{"compound": "TaSi2", "space_group": "P6222", "system": "Au migration by the vacancy mechanism, on Si's site, paired with a vacancy of Si", "method": "PBEsol on r2SCAN geometries", "remark": "not checked against measurements", "solute–vacancy binding enthalpy at 0 K (positive when the pair is bound) [eV]": 0.03}
{"compound": "an extra K atom in amorphous La2O3", "system": "Fermi level at mid-gap", "method": "r²SCAN", "remark": "not checked against measurements; a learned potential made the glass", "preferred charge state [e]": 1}
{"compound": "sublimation 1/3 Ga3(NMe2)3H6(s) → GaC2H8N(g)", "system": "P21/c phase, molecular solid, 4 formula units in each primitive cell", "method": "rev-vdW-DF2", "remark": "this method missed its lab check on differences between like compounds; this functional's sublimation energies depend on the pseudopotentials", "static sublimation energy without vibrational contributions [kJ/mol]": 123.0, "ΔH_sub(298 K) [kJ/mol]": 116.6}
{"compound": "a-Si3N4 surface bearing 4.3 NH2 groups and 4.3 NH groups per nm²", "system": "reaction [C2H3O2]* + HfI4 → I* + [C2H3O2]HfI3 at a full inhibitor layer of acetic acid (bound by AcOH + NH2* → C2H3O2* + NH3; 4.3 per nm²), at a gas pressure of 10 Pa, in a 1.16 nm² simulation cell", "method": "transition-state theory on r2SCAN+rVV10", "remark": "not checked against measurements; its edge-sharing tetrahedra may be unusually reactive; one patch of a glass that a learned potential made; the slab has a lower form; with estimated vibrations", "lg(A/s⁻¹) for the forward reaction of the adsorbed reactant, T = 250 °C": 13.1, "log10(k/s⁻¹) from the adsorbed state at 250 °C": -15.2}
{"compound": "OH-covered Cu2O(100) (5.6 bridging OH per nm²), a model for native Cu oxide", "system": "reaction C4H12NOSi* + H2O → C4H13NOSi + OH* at a full inhibitor layer of bis(dimethylamino)dimethylsilane (bound by SiMe2(NMe2)2 + H* → SiC4H12N* + C2H7N; 1.4 per nm²), at a gas pressure of 10 Pa, in a 1.43 nm² simulation cell", "method": "transition-state theory on r2SCAN+rVV10", "remark": "this method missed its lab check on layers' densities and losses; the saddle may be that of another motion", "log10(r_net / s⁻¹) per site at 150 °C, competing reactions neglected": -8.4, "log10(r_net / s⁻¹) per site at 250 °C, competing reactions neglected": -6.4, "log10(r_net / s⁻¹) per site at 350 °C, competing reactions neglected": -5.1, "log10(r_net / s⁻¹) per site at 450 °C, competing reactions neglected": -4.1}
{"compound": "amorphous InGaZnO4 of low density (5.24 g/cm³)", "system": "In atom (neighbours O at 2.09, 2.10, 2.15, 2.29, 2.29 and 2.43 Å; nearest metal Zn at 2.98 Å; 4.87 Å from the defect) at an O vacancy holding one H (charge 0; as H on metal; the missing O was bonded to 2 Ga and 1 Zn; nearest metals Ga at 1.8 Å, Ga at 2.0 Å, Zn at 2.3 Å, In at 3.4 Å and In at 3.9 Å)", "method": "HSE06 on r2SCAN geometries", "remark": "a learned potential made the glass; it may ionize in a larger cell; this form is never the stable one in HSE06", "s contribution to the local spin moment in the PAW sphere [electrons]": 0.004, "p-orbital spin population in the atom's PAW sphere [electrons]": 0.002, "d component of the site-projected spin magnetisation (PAW sphere) [electrons]": 0.000}
{"compound": "amorphous SiO2 with 4.1 OH per nm²", "system": "surface O atom (bonded to Si; accepting an H bond from N, accepting an H bond from O; 0.4 Å below the adsorbate-free surface's top heavy atom) beside reacted HNEtMe (turned into C3H10N (with H from the slab, with no bond to the surface)), coverage 0.69 per nm²", "method": "r2SCAN ΔSCF on r2SCAN+rVV10 geometries", "remark": "its lab check passed, but had no case like this; one small patch, and a learned potential made the glass; the surface is metastable, as it has a lower form; other products may be lower", "O 1s binding energy (referenced to the vacuum level of the adsorbate-free surface, calibrated to one measured line) [eV]": 535.94, "O 1s BE shift from the substrate signal [eV]": -2.26, "initial-state O 1s chemical shift referenced to the substrate signal [eV]": -1.95, "core-hole screening contribution to the O 1s BE shift relative to the substrate signal [eV]": -0.31}
{"compound": "hexagonal titanium (Ti)", "space_group": "P63/mmc, no. 194", "system": "O at a vacancy trap site, vacancies in thermal equilibrium, H2O and H2 partial pressures of 1 bar each, neglecting compound formation", "method": "r²SCAN", "remark": "not checked against measurements; a site further from the vacancy may bind it more; beyond the dilute limit, so only a formal value", "log₁₀ solubility of O (O/host atomic ratio) at 100 °C": 17.5, "log₁₀ solubility of O (O/host atomic ratio) at 400 °C": 9.1, "log₁₀ solubility of O (O/host atomic ratio) at 800 °C": 5.4}
{"compound": "cubic molybdenum (Mo)", "space_group": "Im-3m, no. 229", "system": "vacancy-assisted Cu migration, on the Mo sublattice, in a pair with one Mo vacancy", "method": "r²SCAN", "net atomic charge of Cu from Bader analysis, lowest-energy state [e]": -0.37, "magnetic moment of Cu in the lowest-energy state [μ_B]": 0.0, "relaxation volume Ω_rel of the lowest-energy state [Å³]": -9.2, "minimum Cu-Mo distance in the ground state [Å]": 2.71}
{"compound": "surface reaction CH3C(CH2)NC(CH3)NC(CH2)CH2_ads → CH3C(CH)NC(CH3)NC(CH2)CH2_ads + H_ads on single-crystal Cu(111)", "method": "rev-vdW-DF2", "remark": "not checked against measurements", "surface reaction energy ΔE, each adsorbate in its own cell [eV]": 0.39}
{"compound": "HfZrO4", "space_group": "Pc", "system": "Si on Hf's site, polar orthorhombic phase, Hf and Zr in alternate (001) planes, charge +1, spin 1/2, about C1 symmetry", "method": "r2SCAN on HSE06 geometries", "total spin population on the Hf atoms [electrons]": -0.02, "total spin population on the O atoms [electrons]": 1.03, "total spin population on the Si atoms [electrons]": 0.00, "total spin population on the Zr atoms [electrons]": -0.01}
{"compound": "hydrogen-passivated Si(100)-2×1 surface with one hydrogen atom on each dimer atom", "system": "etch step (*Si)2(*SiH)SiF + HF(g) → (*Si)(*SiH)SiF2 + *SiH (HF breaking the Si-Si back bond; doped with As; As in place of a subsurface Si, two bonds from the site), simulation box with 1.18 nm² in-plane area", "method": "r2SCAN+rVV10", "remark": "a state is metallic, and so sensitive to the k-mesh; its k-points omit Γ, so the gap may be too wide", "calculated band gap of the thin slab before the reaction step, including surface states [eV]": 0.00, "calculated gap between the highest occupied and lowest unoccupied levels of the thin slab at the TS, including surface states [eV]": 0.00}
{"compound": "a-WO3 with 4.1 OH/nm² (W native oxide model)", "system": "MoCl5 adsorbed on a full inhibitor layer of (dimethylamino)trimethylsilane (bound by SiMe3(NMe2) + H* → SiC3H9* + C2H7N; 2.7 per nm²), at a gas pressure of 10 Pa, in a 1.46 nm² simulation cell", "method": "transition-state theory on rev-vdW-DF2//r2SCAN+rVV10", "remark": "not checked against measurements; one patch of a glass that a learned potential made; with estimated vibrations", "lg θ_eq for molecular adsorption at 400 °C, with no reactions considered": -10.3}
{"compound": "the reaction MoH2(cyclo[CCHCHCHCH])(Cp)* → MoH2(Cp)* + cyclo[CCHCHCHCH]* on Si-terminated Mo3Si(110)", "method": "harmonic transition-state theory on optB88-vdW//rev-vdW-DF2", "remark": "the same calculation in rev-vdW-DF2 missed its lab check on barriers", "base-10 logarithm of the forward reaction rate constant in s⁻¹ at 200 °C": 5.7, "base-10 logarithm of the forward reaction rate constant in s⁻¹ at 300 °C": 7.1, "base-10 logarithm of the forward reaction rate constant in s⁻¹ at 400 °C": 8.1, "common logarithm of the rate constant of the back reaction in s⁻¹ per site, at 300 °C and unit coverages": 6.4}
{"compound": "gaseous FeCpH⁻", "system": "quartet, anion of: (cyclopentadienyl)hydridoiron", "method": "ωB97X-D3(BJ)", "Hirshfeld charge on Fe [e]": -0.17, "Hirshfeld partial charge on the cyclopentadienyl (Cp) ligand [e]": -0.57, "Hirshfeld charge on the terminal H atom bonded to the central Fe [e]": -0.25, "Hirshfeld spin population ρ_spin(Fe)": 2.91, "total Hirshfeld spin population of the C5H5 fragment": 0.08, "Hirshfeld spin population of the monatomic H ligand on the central Fe": 0.02}
{"compound": "NiSi2", "space_group": "Fm-3m", "system": "Sn on Si's site", "method": "GGA-PBEsol", "remark": "not checked against measurements", "V_rel [Å³]": 10.8, "rate of change of formation energy with (001) in-plane biaxial tensile strain [meV/%]": -62, "strain derivative of the defect formation energy under uniaxial tension along [100] [meV/%]": -18}
{"compound": "cubic carbon (C)", "space_group": "Fd-3m, no. 227", "system": "In substituting for C at the (111) coherent twin boundary, q = 0, including its carrier, as in heavily doped material", "method": "r²SCAN", "remark": "not checked against measurements", "segregation energy at the site closest to the fault plane (negative = bound) [eV]": -0.507}
{"compound": "gaseous Rh(PH3)⁺", "system": "triplet, cation of: (phosphine)rhodium", "method": "B2GP-PLYP-D3(BJ)//ωB97X-D3(BJ)", "remark": "the singlet is spin-contaminated, so the true gap is probably about twice this", "S–T gap E_singlet − E_triplet (without ZPVE) [eV]": 0.33}
{"compound": "monoclinic (P21/c) HfO2 with Ti on 6.25% of the cation sites", "system": "clamped to the polar phase's (001) plane at 0% biaxial strain, in its own lowest orientation, one quasi-random Hf30Ti2O64 cell", "method": "r2SCAN+rVV10", "density ρ [g/cm³]": 9.962, "effective polar phonon frequency [cm-1]": 341}
{"compound": "reaction Ru(C6H6)2(g) → Ru(C6H6)(g) + C6H6(g)", "method": "ωB97M-V//ωB97X-D3(BJ)", "remark": "not checked against measurements", "dissociation energy at 0 K [eV]": 1.86}
{"compound": "Mg+Si co-substituted GaN in the zinc blende structure (cation site fractions: Mg 12.5%, Si 12.5%)", "system": "0 GPa, Ga36Mg6Si6N48 quasirandom supercell, single configuration", "method": "r2SCAN+rVV10", "remark": "not checked against measurements", "energy relative to the wurtzite-type (B4) structure [meV per formula unit]": -17.5}
{"compound": "hydroxylated α-Al2O3(0001), with 15.3 bridging OH per nm²", "system": "band of the bend of OH bonded to two Al (the higher in wavenumber of 2 such; 4 modes per cell) at the reacting site before the step O-H* + Hf(OMe)4 → O-Hf(OMe)3* + MeOH, 1.4 nm² cell", "method": "GGA-PBEsol", "remark": "not checked against measurements", "infrared band strength per cell for out-of-plane polarisation [km/mol]": 31}
{"compound": "4H-silicon carbide", "system": "Ag_{i} center, total magnetic moment 0 μB for q = +1 and 1 μB for q = 0", "method": "DD-r2SCAN", "remark": "one charge is never the lowest (negative U); such values missed their lab check", "E_rel (q = +1, from the q = 0 geometry) [eV]": 0.92}
{"compound": "hexagonal gallium nitride", "system": "Al_{Ga}–N_{i} center, charge state 0, total spin 1/2, approximate point group C1", "method": "r2SCAN on HSE06 geometries", "total spin population on the Al atoms [electrons]": 0.01, "total spin population on the Ga atoms [electrons]": 0.06, "total spin population on the N atoms [electrons]": 0.93}